Simulation summary

Calculations on the (100) surface of V7Ru (I4/mmm) (6.3 Å film) with HSE12 yield an electron work function of 4.95 eV. Calculations on a (010)-oriented film of Ca2Pt2Cd (approximately 9 Å thick, with Ni on the outermost Pt sites) with BLYP yield an electron work function of 2.30 eV. Calculations on the (10-10) surface of WRh3 (P63/mmc) (4.7 Å film) with hybrid DFT (HSE06) yield an electron work function of 5.05 eV. With WC, we obtain for CaScBi2(11-20) surface (R-3m) (slab thickness = 12.7 Å) an electron work function of 4.08 eV. Calculations on RhAu3Cu4(100) surface (C2/m) (slab thickness = 8.0 Å) with DFT (PBEsol) yield an electron work function of 4.97 eV. Calculations on the (0001) surface of NbMo3 (R-3m) (4.6 Å film) with DFT (PBEsol) yield an electron work function of 3.70 eV. With DFT (PBEsol), we obtain for Ir5RhAl6(010) surface (Cmmm) (slab thickness = 19.0 Å) an electron work function of 5.09 eV. With DFT (PBEsol), we obtain for the (110) surface of Ta4W3Mo4 (C2/m) (13.3 Å film) an electron work function of 4.58 eV. Calculations on Zr2CrZn(110) surface (P4/mmm) (slab thickness = 6.9 Å) with r2SCAN+rVV10 yield an electron work function of 4.28 eV. Calculations on palladium monotelluride(11-20) surface (R3m) (slab thickness = 11.0 Å) with hybrid DFT (HSE06) yield an electron work function of 5.15 eV. Calculations on the (10-10) surface of YScIr (P-62m) (18.3 Å film) with vdW-DF-C09 yield an electron work function of 2.29 eV. Calculations on a (001)-oriented film of Ca2In2Bi3 (film thickness ca. 10 Å, {0001} surface in the underlying hexagonal setting, Ga substitution at the outermost In positions) with DFT (r2SCAN) (remark: doubtful) yield an electron work function of 4.43 eV. With hybrid DFT (HSE06), we obtain for CaNiGe(100) surface (P4/nmm) (slab thickness = 6.2 Å) an electron work function of 3.15 eV. With DFT (r2SCAN), we obtain for UReB4(010) surface (Cmmm) (slab thickness = 13.9 Å) an electron work function of 3.09 eV. With DFT (PBEsol), we obtain for Ru3PtGeSi3(110) surface (P4mm) (slab thickness = 10.6 Å) an electron work function of 4.89 eV. With optB88-vdW, we obtain for Bi substituting for Te (site 1 of 3) in a sheet of V2Te3 (5.56% Bi) an electron work function of 4.64 eV.